First-principles data

A neutral fluorine vacancy (V_F) in Na2IrF6 (space group P-31m, No. 162) (periodic cell with 27 atoms) was studied in DFT (r2SCAN), where its total magnetization of the cell equals 2 μB and its largest local magnetic moment (spin contribution) equals 0.552 μB.
Within DFT (PBEsol), yttrium on the silver site (Y_Ag) in tetragonal AgGaS2 (1/16 substitution) (remark: doubtful: the moment doesn't fit the electron count, so bands are partly filled on this k-mesh) is found to have a total magnetization of the cell of 1.587 μB and a largest local magnetic moment (spin contribution) of 0.209 μB.
Within DFT (LDA), antimony on the carbon site (Sb_C) in trigonal silver fulminate (AgNCO) (1/6 substitution) (remark: doubtful: the moment doesn't fit the electron count, so bands are partly filled on this k-mesh) is found to have a total magnetization of the cell of 0.514 μB and a largest local magnetic moment (spin contribution) of 0.232 μB.
A neutral manganese-on-magnesium antisite defect (Mn_Mg) in Mg3MnN3 (space group P3, No. 143) (periodic cell with 42 atoms) was studied in DFT (PBEsol), where its total magnetization of the cell equals 5 μB and its largest local magnetic moment (spin contribution) equals 3.314 μB.
Indium on the calcium site (In_Ca) (11-fold site) in Ca3SiO (space group Imma, No. 74) (1/18 substitution) was studied in r2SCAN+D4 (remark: doubtful), where its total magnetization of the cell equals 0.974 μB.
Neutral interstitial hydrogen (H_i) in CsNbP2O8 (space group C2/m, No. 12) (periodic cell with 36 atoms) was studied in DFT (r2SCAN), where its total magnetization of the cell equals 1 μB and its largest local magnetic moment (spin contribution) equals 0.241 μB.
A neutral zirconium vacancy (V_Zr) in ZrSnPtS6 (space group Cm, No. 8) (periodic cell with 36 atoms) was studied in r2SCAN+rVV10, where its total magnetization of the cell equals 0.000 μB.
Bi substituting for Sn in 2H-SnS2 (space group P-3m1) (1 in 9) was studied in LDA (VWN) (remark: doubtful), where its total magnetization of the cell equals 0.001 μB and its largest local magnetic moment (spin contribution) equals 0.000 μB.
Within PBEsol+SOC, nickel on the zirconium site (Ni_Zr) in c-Zr3N4 (1/12 substitution) (remark: doubtful) is found to have a total magnetization of the cell of 1.378 μB, a largest local magnetic moment (spin contribution) of 0.661 μB and a maximum absolute local orbital moment of 0.040 μB.
A neutral barium vacancy (V_Ba) in BaZnOS (space group Pca21, No. 29) (periodic cell with 32 atoms) was studied in SOGGA, where its total magnetization of the cell equals 2 μB and its largest local magnetic moment (spin contribution) equals 0.340 μB.
Within DFT (LDA), Ga substituting for Mg (site 3 of 3) in Mg4STe3 (space group Pmn21) (1 in 16) (remark: doubtful: the moment doesn't fit the electron count, so bands are partly filled on this k-mesh) is found to have a total magnetization of the cell of 0.876 μB and a largest local magnetic moment (spin contribution) of 0.171 μB.
Within AM05, a neutral carbon vacancy (V_C) in YAlCO (space group P63mc, No. 186) (periodic cell with 32 atoms) (remark: doubtful) is found to have a total magnetization of the cell of 0.123 μB and a largest local magnetic moment (spin contribution) of 0.019 μB.
Within DFT (r2SCAN), arsenic on the germanium site (As_Ge) in half-Heusler VCoGe (1/8 substitution) (remark: doubtful: the moment doesn't fit the electron count, so bands are partly filled on this k-mesh) is found to have a total magnetization of the cell of 0.689 μB and a largest local magnetic moment (spin contribution) of 0.330 μB.
Within DFT (r2SCAN), a neutral arsenic vacancy (V_As) in Fr2GeAs2 (space group C2/c, No. 15) (periodic cell with 30 atoms) is found to have a total magnetization of the cell of 1 μB and a largest local magnetic moment (spin contribution) of 0.168 μB.
Pb substituting for Sb in Sr2Sb (space group I4/mmm) (1 in 10) was studied in DFT (LDA) (remark: doubtful), where its total magnetization of the cell equals 0.000 μB and its largest local magnetic moment (spin contribution) equals 0.000 μB.
Within DFT (r2SCAN), scandium on the molybdenum site (Sc_Mo) (site 2 of 3) in MoTe2 (space group P-6m2, No. 187) (1/12 substitution) (remark: doubtful: the moment doesn't fit the electron count, so bands are partly filled on this k-mesh) is found to have a total magnetization of the cell of 1.875 μB and a largest local magnetic moment (spin contribution) of 0.684 μB.
Within DFT (LDA), a neutral lithium vacancy (V_Li) in Na2LiIrCl6 (space group R3, No. 146) (periodic cell with 40 atoms) is found to have a total magnetization of the cell of 0.961 μB and a largest local magnetic moment (spin contribution) of 0.176 μB.
Within optB86b-vdW, lead on the phosphorus site (Pb_P) (site 1 of 2) in CaP (space group P-62m, No. 189) (1/18 substitution) (remark: doubtful) is found to have a total magnetization of the cell of 0.498 μB and a largest local magnetic moment (spin contribution) of 0.145 μB.
NaAl11N12 (space group R3, No. 146) (well-separated dopants) was studied in DFT (PBEsol) (remark: doubtful: the cell, or its vacuum, may be too small for this result), where its total magnetization of the cell equals 2 μB and its pair association energy (negative favors association) equals -1.069 eV.
Within DFT (PBEsol), a neutral Si-on-Al antisite in SrAlSiN3 (space group P21) (48-atom cell) (remark: doubtful) is found to have a total magnetization of the cell of 0.227 μB and a largest local magnetic moment (spin contribution) of 0.010 μB.
Within N12, a neutral antimony vacancy (V_Sb) in FrNa2SbS4 (space group I-42m, No. 121) (periodic cell with 32 atoms) is found to have a total magnetization of the cell of 1 μB and a largest local magnetic moment (spin contribution) of 0.145 μB.
Within r2SCAN+D3(BJ), selenium on the nitrogen site (Se_N) (site 2 of 2) in wurtzite-derived BeSiN2 (1/32 substitution) is found to have a total magnetization of the cell of 1 μB and a largest local magnetic moment (spin contribution) of 0.080 μB.
Co substituting for Zn in chalcopyrite ZnSnP2 (space group I-42d) (25% Co) was studied in mBJ, where its total magnetization of the cell equals 3 μB and its largest local magnetic moment (spin contribution) equals 2.296 μB.
Gallium on the silicon site (Ga_Si) (site 2 of 2) in Sn3Si3N8 (space group C2, No. 5) (1/6 substitution) was studied in DFT (LDA), where its total magnetization of the cell equals 1 μB and its largest local magnetic moment (spin contribution) equals 0.060 μB.
Bismuth on the zinc site (Bi_Zn) in KLiZnO2 (space group C2/m, No. 12) (1/6 substitution) was studied in DFT (LDA), where its total magnetization of the cell equals 1 μB and its largest local magnetic moment (spin contribution) equals 0.429 μB.
Titanium on the vanadium site (Ti_V) in Sr2VN3 (space group C2/c, No. 15) (1/4 substitution) was studied in r2SCAN+D3(BJ)-ATM, where its total magnetization of the cell equals 1 μB and its largest local magnetic moment (spin contribution) equals 0.242 μB.
Within DFT (r2SCAN), rubidium on the barium site (Rb_Ba) in Ba3W2O9 (space group R-3c, No. 167) (1/6 substitution) is found to have a total magnetization of the cell of 1 μB and a largest local magnetic moment (spin contribution) of 0.670 μB.
Ge substituting for Al (next to 3 P and 1 Sb) in Ga2Al2P3Sb (space group P3m1) (12.5% Ge) was studied in DFT (LDA) (remark: doubtful: the moment doesn't fit the electron count, so bands are partly filled on this k-mesh), where its total magnetization of the cell equals 0.510 μB and its largest local magnetic moment (spin contribution) equals 0.078 μB.
Aluminum on the silicon site (Al_Si) (site 1 of 4) in TiSi2C3 (space group Cm, No. 8) (1/16 substitution) was studied in DFT (r2SCAN), where its total magnetization of the cell equals 1 μB and its largest local magnetic moment (spin contribution) equals 0.314 μB.
Within hybrid DFT (HSE06), a neutral P vacancy (site 1 of 3) in InAl5P3Sb3 (space group P3m1) (48-atom cell) (remark: doubtful) is found to have a total magnetization of the cell of 0.500 μB and a largest local magnetic moment (spin contribution) of 0.065 μB.
Within HSE12s, tantalum on the tungsten site (Ta_W) (site 1 of 2) in W2VSnS8 (space group Cm, No. 8) (1/4 substitution) is found to have a total magnetization of the cell of 3.246 μB and a largest local magnetic moment (spin contribution) of 1.730 μB.
Within DFT (r2SCAN), tin on the arsenic site (Sn_As) (site 4 of 4) in In3Al2PAs4 (space group Imm2, No. 44) (1/20 substitution) (remark: doubtful: the moment doesn't fit the electron count, so bands are partly filled on this k-mesh) is found to have a total magnetization of the cell of 0.505 μB and a largest local magnetic moment (spin contribution) of 0.081 μB.